Simulation summary

r2SCAN shifted to the HSE06 gap gives LaScS$_{3}$ (space group Pnma, No. 62) a refractive index at 589 nm (along a) of 2.80, a refractive index at 589 nm (along b) of 2.75 and a refractive index at 589 nm (along c) of 2.75.

r2SCAN predicts that Y$_{3}$Co$_{2}$Ga (space group P4/mmm, No. 123) has a nearest neighbours (Y–Co) of 2.92 Å and a nearest neighbours (Y–Ga) of 3.08 Å.

r2SCAN gives AgAuSn$_{2}$ (space group P2$_{1}$/m, No. 11) a plasma frequency of 5.94 eV, a rms Fermi velocity of 8.84 ×10⁵ m/s, a resistivity times mean free path of 13.1 ×10⁻¹⁶ Ω m², a lowest plasma frequency of 5.55 eV, a highest plasma frequency of 6.19 eV and a resistivity times mean free path along best axis of 12.2 ×10⁻¹⁶ Ω m².

r2SCAN predicts that Nb$_{6}$Cu$_{7}$ (space group R-3m, No. 166) has a nearest neighbours (Nb–Nb) of 2.44 Å, a nearest neighbours (Cu–Cu) of 2.46 Å and a nearest neighbours (Nb–Cu) of 2.75 Å.

HSE06 predicts that C$_{10}$H$_{7}$Br$_{5}$O (space group P-1, No. 2) has a calculated band gap of 4.2 eV.

HSE06 predicts that Na$_{3}$HgF$_{7}$ (space group Cm, No. 8) has a calculated least direct gap of 1.16 eV.

r2SCAN+rVV10 shifted to the HSE06 gap gives Tl$_{2}$TcI$_{4}$Br$_{2}$ (space group C2/m, No. 12) a calculated onset above band gap of 0.32 eV, an onset of direct absorption at 10 per μm of 2.21 eV, a direct absorption at 589 nm of 4.2 per μm and an efficiency of an ideal solar cell 0.5 μm thick by direct absorption of 21.1 %.

r2SCAN gives TlRuTeO6 (space group P312) a field gradient Vzz (Tl) of -10.4 ×10²¹ V/m², a field gradient's asymmetry (Tl) of 0.00, a field gradient Vzz (Ru) of 2.95 ×10²¹ V/m², a field gradient's asymmetry (Ru) of 0.20, a quadrupole coupling size (Ru) of 32.8 MHz and a highest NQR line (Ru) of 9.76 MHz.